First-principles data

OFR2 run on Tl2Sn2S3 (space group C2/c), neutral Sn vacancy, 28-atom cell finished: computed widest band gap in the vicinity of the Fermi level = 0.806 eV, computed energy of the lowest unoccupied state relative to the highest occupied state = 0.806 eV
RS-DDH run on In2GeSiO7 (space group Cm), neutral Si vacancy, 44-atom cell finished: computed widest band gap in the vicinity of the Fermi level = 3.502 eV, computed energy of the lowest unoccupied state relative to the highest occupied state = 3.502 eV, total magnetic moment per cell = 2 Bohr magnetons, largest local magnetic moment (spin contribution) = 0.789 Bohr magnetons
HSE06 run on ilmenite CdSnO3 (space group R-3), neutral Cd-on-Sn antisite, 40-atom cell finished: computed widest band gap in the vicinity of the Fermi level = 1.374 eV, computed energy of the lowest unoccupied state relative to the highest occupied state = 1.175 eV, total magnetic moment per cell = 2 Bohr magnetons, largest local magnetic moment (spin contribution) = 0.292 Bohr magnetons [expt.: undoped CdSnO3 (ilmenite, R-3): band gap = 3.07 eV]
HSE06 run on AlO4W (space group C2/m), cobalt on the aluminum site, 1 of 8 replaced (remark: doubtful: the cells may differ in a second way, such as a distortion that only some of them made, so their differences needn't come from the stated change) finished: computed widest band gap in the vicinity of the Fermi level = 2.032 eV, computed energy of the lowest unoccupied state relative to the highest occupied state = 2.032 eV